the gas-phase protolysis GeH2(OH)2 + H2O → GeH(OH)3 + H2 by CCSD(T)//ωB97X-D3(BJ) → molar reaction enthalpy Δ_rH at T = 298 K -41.4 kJ mol⁻¹
SiF2I2* → SiF2I* + I* on the Mo/Si-terminated (110) surface of tetragonal MoSi2 by optB88-vdW//rev-vdW-DF2 (remark: the same calculation in rev-vdW-DF2 missed its lab check) → barrier height from the adsorbed reactant to the transition state 0.07 eV, apparent activation barrier, referenced to the gas-phase reactant -2.12 eV